Calculated properties

Q: What does r2SCAN+rVV10//rev-vdW-DF2 give for the surface reaction CH3C(CH)CH2* + O* ⟶ CH3C(CH)CH* + OH* on the Mo(321) slab (remark: the same calculation in rev-vdW-DF2 missed its lab check)?
A: The ETS − EIS, with the reactants adsorbed separately as the initial state is 1.09 eV.

Task: estimate the rev-vdW-DF2 result for the reaction cyclo[CCHCH(O)CHCHCH]* + O* → cyclo[CCCH(O)CHCHCH]* + OH* on Rh(211) (remark: this method missed its lab check).
Answer: ETS − EIS, with the reactants adsorbed separately as the initial state 1.22 eV

Q: What does optB88-vdW//rev-vdW-DF2 give for the surface reaction Ru(CH2CHCHCH2)* + O* ⟶ Ru(CH2CHCHCH)* + OH* on the Ru(0001) slab (remark: the same calculation in rev-vdW-DF2 missed its lab check)?
A: The ETS − EIS, with the reactants adsorbed separately as the initial state is 1.54 eV.

Q: What does r2SCAN+rVV10//rev-vdW-DF2 give for the Langmuir–Hinshelwood step IrCl3* + Si(CH3)3* → IrCl2* + SiCl(CH3)3* on Ir(111) (remark: the same calculation in rev-vdW-DF2 missed its lab check)?
A: The ETS − EIS, with the reactants adsorbed separately as the initial state is 1.63 eV.

Task: estimate the RPBE//rev-vdW-DF2 result for CH* + O* → OH* + C* on the W(110) surface.
Answer: ETS − EIS, with the reactants adsorbed separately as the initial state 2.35 eV